DD-r2SCAN gives Fe in an interstitial position in 4H-silicon carbide (N↑ − N↓ equivalent to 0 μB at q = +2 and 1 μB at q = +1, higher-lying local minimum at q = +1) (remark: a lower electronic state was found) a ΔQ (+2/+1) of 0.85 amu^½ Å and a largest single-atom relaxation between charge states +2 and +1 of 0.07 angstrom.
optB88-vdW//rev-vdW-DF2 predicts that surface-bound CH<sub>3</sub>NH<sub>2</sub> on silicon-terminated Mo<sub>3</sub>Si(110) (remark: the same calculation in rev-vdW-DF2 missed its lab check on binding energies) has an adsorption Gibbs free energy ΔG<sub>ads</sub>(T, p) at T = 200 °C and p = 10 Pa, harmonic approximation of 0.00 eV, an adsorption Gibbs free energy ΔG<sub>ads</sub>(T, p) at T = 300 °C and p = 10 Pa, harmonic approximation of 0.26 eV and an adsorption Gibbs free energy ΔG<sub>ads</sub>(T, p) at T = 400 °C and p = 10 Pa, harmonic approximation of 0.51 eV.
vdW-DF2 predicts that SiMe3(OMe) adsorbed on bare NiAl(110) (coverage 1.08 per nm², intact) (remark: the same calculation in r2SCAN+rVV10 missed its lab check) has an E<sub>ad</sub> (negative values indicate attraction to the surface) of -0.47 eV.
optB88-vdW//r2SCAN+rVV10 predicts that the reaction SiMe3(NMe2) → C5H14NSi* + H* (by C-H scission; SiMe3(NMe2) = (dimethylamino)trimethylsilane) on clean (110) facet of Mo (1.12 nm² periodic slab model) (remark: not checked against measurements) has a ΔE<sub>rxn</sub> (separated reactants → adsorbed products, surface annealed) of -1.97 eV.
r2SCAN ΔSCF on r2SCAN+rVV10 geometries gives a surface O atom (bonded to H and Si, and to Hf of the adsorbate; level with the adsorbate-free surface's top heavy atom) beside the adsorbed product of the step O-H* + Hf(OMe)4 → O-Hf(OMe)3* + MeOH on α-cristobalite SiO<sub>2</sub>(101) with 4.9 Q³ silanols/nm² (θ = 0.61 nm⁻²) (remark: its lab check passed, but had no case like this; the product may have lower forms) an O 1s binding energy (referenced to the vacuum level of the adsorbate-free surface, calibrated to one measured line) of 539.51 eV, a ΔBE(O 1s) vs. the substrate peak of 1.53 eV, an initial-state contribution to the O 1s core-level shift relative to the substrate peak of 1.31 eV and a final-state (screening) contribution to the O 1s binding energy shift from the substrate line of 0.22 eV.
transition-state theory on HSE06-D3(BJ)//r2SCAN+rVV10 (no better than guessing on published processes) gives the initial uptake of tricarbonyl(trimethylenemethane)ruthenium with no inhibitor on H-passivated Si(100)-2×1 surface (one H per dimer atom) relative to amorphous SiO<sub>2</sub> with 4.1 OH groups per nm² (precursor pressure of 10 Pa) (remark: r2SCAN+rVV10 missed its lab check on sticking probabilities; first steps on ideal surfaces, not a film's selectivity; one patch of a glass that a learned potential made; the limits are for a further step that takes 1 s or no time; the reference surface relaxed to a lower form; the slab has a lower form; this approach missed its lab check on selectivity; uptake on H-terminated Si is rough) a log10(uptake rate on H-terminated Si / uptake rate on SiO<sub>2</sub>) at 250 °C (lower bound) of -7.3, a log10(uptake rate on H-terminated Si / uptake rate on SiO<sub>2</sub>) at 350 °C (lower bound) of -5.8, an upper bound on log10 of the ratio of the uptake rate on H-terminated Si to that on SiO<sub>2</sub> at 250 °C of -5.1 and an upper bound on log10 of the ratio of the uptake rate on H-terminated Si to that on SiO<sub>2</sub> at 350 °C of -1.9.
rev-vdW-DF2 gives Mo in place of one Si atom in the top plane of the Si-terminated ZrSi2(021) surface (axes c < a < b) (remark: this method missed its lab check on pure metals) an E<sub>sub</sub> (Mo replacing Si, solid Mo and Si as references) of 2.73 eV and a segregation energy E<sub>seg</sub> with respect to the same type of site at a depth of 5.6 Å (negative if this site is favoured) of 0.66 eV.
ωB97M-V//ωB97X-D3(BJ) predicts that the gas-phase dissociative electron attachment e⁻ + Si(CH2Ph)F3 → Si(CH2Ph)F2⁻ + F (remark: not checked against measurements) has a thermochemical threshold at 0 K of 4.99 eV.
rev-vdW-DF2 predicts that CH<sub>3</sub>CH<sub>2</sub>CH<sub>2</sub>CH<sub>2</sub>* on Ru(10-11) has a Bader charge on the adsorbate (net) of -0.24 e, an adsorption-induced work function change at a coverage of one adsorbate per 0.93 nm² of -0.93 eV and a largest harmonic frequency of the adsorbed species of 3016 cm^-1.
optB86b-vdW on r2SCAN geometries predicts that Ni migration by the interstitial mechanism in Ta2C (space group P-3m1) (remark: not checked against measurements) has a migration energy in the (001) plane of 2.68 eV, an upper bound on the migration barrier for three-dimensional diffusion of 4.00 eV and a solution energy at the highest saddle point, relative to bulk Ni of 6.11 eV.
HSE06-D3(BJ)//r2SCAN+rVV10 with a CCSD(T) cluster correction gives the reaction SiH4(g) → SiH3* + H* (dissociative adsorption) at the two atoms of one dimer (bare Si and bare Si) on Si(001)-(2×1) with all other surface sites capped by Cl (2.36 nm² simulation cell) (remark: r2SCAN+rVV10 missed its lab check on barriers) an activation energy from the adsorbed state of 0.36 eV, a transition-state energy relative to the separated reactants of -0.16 eV and a reverse activation barrier E<sub>a</sub>(rev) of 2.24 eV.
PBEsol + defect scattering theory gives interstitial Si in YSi (space group Cmcm) (remark: not checked against measurements) a Δρ<sub>0</sub>,avg/c in the dilute limit of 46.9 μΩ cm per at.%.
r2SCAN on HSE06 geometries predicts that interstitial N in monoclinic HfO2 (space group P21/c) (charge +2, spin 1/2, about C1 symmetry, nucleus: O with 1 N at 1.35 Å and 3 Hf at 2.21 to 2.43 Å, 1.35 Å from the atom with the most spin) has a ¹⁷O NQCC of -11.4 MHz and a Voronoi atomic spin population ρ of 0.139 electrons.
LDA predicts that a rutile TiO<sub>2</sub> supercell (8 formula units) with 1 Mg and 1 W substituting for Ti atoms (minimum-energy configuration among those tried, relaxed to σ = 0, SG P1, ideal rutile axes a ≤ b, one domain, 0 K, constant strain) (remark: the same calculation in r2SCAN+rVV10 missed its lab check; a very soft mode makes the permittivity uncertain along one axis; the cell is polar, so this may be a frozen ferroelectric's response; undoped rutile TiO2 comes out much too soft) has a minimum eigenvalue of the total (electronic + ionic) dielectric tensor of 80.6, a middle principal value of the diagonalised static permittivity tensor of 113 and a highest principal value of the static permittivity tensor of 510.
HSE06-D3//r2SCAN+rVV10 predicts that Si<sub>2</sub>H<sub>6</sub> adsorbed on an amorphous Si<sub>3</sub>N<sub>4</sub> surface carrying 4.3 NH<sub>2</sub> and 4.3 NH groups per nm² (associative (non-dissociative) adsorption at 0.86 nm⁻²) (remark: not checked against measurements; one small patch, and a learned potential made the glass; the surface is metastable, as it has a lower form) has an E<sub>ad</sub> (negative values indicate attraction to the surface) of -0.65 eV.
ωB97M-V//ωB97X-D3(BJ) gives RhCl(CO)<sub>2</sub> + SiH<sub>2</sub>Cl<sub>2</sub> → Rh(SiHCl<sub>2</sub>)(CO)<sub>2</sub> + HCl (silylation, gas phase) (remark: not checked against measurements; a lower saddle may exist) a relative enthalpy ΔH of the singlet TS in step 2 of 2 at 298 K (separated reactants as zero) of -1.1 kJ mol⁻¹.
GGA-PBEsol predicts that wurtzite AlN with compensating vacancies on 2.08% of the cation sites and compensating vacancies on 2.08% of the N sites (stress-free, Al47N47 cell, uniform polarization reversal through the layered hexagonal structure) has a half the switched polarization along c of 125.5 μC/cm².
dielectric-dependent range-separated hybrid r2SCAN predicts that an adatom of Mo on free-standing monolayer 2H-MoTe2 (remark: the defect holds the carrier little better than the perfect sheet does; the same atoms are lower as another defect; a charge is only barely stable; such values missed their lab check) has an ε(0/1-) − E<sub>v</sub> of 1.82 eV, an E<sub>c</sub> − ε(0/1-) of 0.09 eV and a CTL (0/-1) w.r.t. vacuum of -3.58 eV.
PBEsol ΔSCF on r2SCAN+rVV10 geometries gives a C atom (in C12H29N3Ta; bonded to N and 3 C) of reacted Ta(NtBu)(NEt2)3 (split into C12H29N3Ta (on Si and Ti) and C4H10N (on Si and Ti)) on bare C54-TiSi2(001) (coverage 0.64 per nm²) (remark: its lab check passed, but had no case like this; the thin slab distorts; the surface is metastable, as it has a lower form; other products may be lower) a binding energy of the C 1s photoemission line (zero at the Fermi level, calibrated using one measured line) of 286.36 eV.
CCSD(T)//ωB97X-D3(BJ) gives NH<sub>2</sub>⁻ formation from gaseous SiF<sub>2</sub>(NH<sub>2</sub>) by electron-induced ion-pair dissociation, leaving SiF<sub>2</sub>⁺ (remark: not checked against measurements) a thermochemical threshold at 0 K of 12.57 eV.
r2SCAN + T-matrix and Boltzmann transport predicts that a C dopant on an As site in ZB gallium arsenide (charge state -1, free-carrier scattering neglected, defect concentration 1 × 10²⁰ cm⁻³) (remark: this method missed its lab check on dopants that give free carriers) has an avg. phonon-defect scattering rate (ΔM only, f = 0.5 THz) of 0.0086 ns⁻¹, an avg. phonon-defect scattering rate (ΔM only, f = 1 THz) of 0.14 ns⁻¹, an avg. phonon-defect scattering rate (ΔM only, f = 1.5 THz) of 0.84 ns⁻¹, an avg. phonon-defect scattering rate (ΔM only, f = 2 THz) of 4.3 ns⁻¹, an avg. phonon-defect scattering rate (ΔM only, f = 3 THz) of 21 ns⁻¹ and an avg. phonon-defect scattering rate (ΔM only, f = 4 THz) of 7.5 ns⁻¹.
binary-encounter-Bethe (BEB) theory on Hartree-Fock orbitals with an ωB97M-V threshold gives gaseous RuCpH(CO)2 (name: dicarbonyl(cyclopentadienyl)hydridoruthenium) (remark: not checked against measurements; Hartree-Fock's electronic state may differ from DFT's) a k<sub>iz</sub> (Maxwellian, T<sub>e</sub> = 2 eV) of 5.9e-16 m³/s, a k<sub>iz</sub> (Maxwellian, T<sub>e</sub> = 3 eV) of 4.2e-15 m³/s, a k<sub>iz</sub> (Maxwellian, T<sub>e</sub> = 5 eV) of 2.5e-14 m³/s and a k<sub>iz</sub> (Maxwellian, T<sub>e</sub> = 10 eV) of 1.3e-13 m³/s.
HSE06//r2SCAN+rVV10 gives initially bare monoclinic ZrO2(-111), after replacing 1.5 O per nm² by 2 F each (1.33 nm² cell) a vacuum-referenced valence-band maximum (VBM) of the slab of -7.68 eV and an absolute conduction band edge energy of the slab (vacuum scale) of -2.49 eV.
r2SCAN+rVV10 on rev-vdW-DF2 geometries predicts that lone Hf atom on a substrate-free pristine 1H-TaS<sub>2</sub> single layer (remark: not checked against measurements; noisy, as this method makes the sheet falsely magnetic) has a through-sheet diffusion barrier from where the atom lands of 3.75 eV.